Formula  Symmetry  Functional  ΔHf [eV/atom]
NaCaMoN3  Cc  GGA-PBE  -0.70
HgPtO2  C2/m  r2SCAN+rVV10  -0.41
Cu3VO4  I-42m  r2SCAN+rVV10  -1.36
HfNi4Ga3  Im-3m  r²SCAN  -0.35